Calculations on Mo_Hf in monoclinic hafnium(IV) oxide (charge +1, spin 1/2, about C1 symmetry, nucleus: Mo with 7 O at 1.89 to 2.26 Å, part of the defect and with the most spin) with r2SCAN on HSE06 geometries (remark: not checked against measurements) yield a C_Q(⁹⁵Mo) of 10.0 MHz.